Calculations on RhCs2F5 in P4/mmm with DFT-r2SCAN yield a magnetic moment per atom of 0.00 μB per atom. With DFT-r2SCAN, we obtain for VTlAgF6 in F-43m (-4.5% equibiaxial strain in (111)) a spin polarization ratio near the Fermi energy of 100 %, a maximum local spin moment of 1.021 μ_B and a ⟨σ_∥⟩ (tension positive) of -1.129 GPa.